crystal & space group & method & heat of formation [eV atom⁻¹] \\
\hline
TiHfIr$_{2}$ & P4/mmm, tetragonal & DFT (r2SCAN) & -0.97 \\
HfNbPd$_{4}$ & Pmmm, orthorhombic & r²SCAN+SOC & -0.61 \\